We ran r²SCAN+rVV10 on the 197Au Mössbauer spectrum of BaIrAuSb2 (P4/nmm) and found that its Au quadrupole splitting is -1.01 mm/s, its main component V$_{zz}$ of the EFG tensor at Au is -9.57 ×10²¹ V/m² and its quadrupole asymmetry parameter for gold is 0.00.
When the Mössbauer signal from 197Au nuclei in Ca$_2$Pd$_3$AuGa$_4$ (P-4m2) is calculated with DFT (r2SCAN), the Au quadrupole splitting is 1.21 mm/s, the main component V$_{zz}$ of the EFG tensor at Au is 11.4 ×10²¹ V/m² and the quadrupole asymmetry parameter for gold is 0.00.